Calculated properties

MgAuIn in F-43m was studied in r2SCAN, where its stiffness coefficient c11 equals 103 GPa, its stiffness coefficient c12 equals 59.4 GPa and its stiffness coefficient c44 equals 24.5 GPa.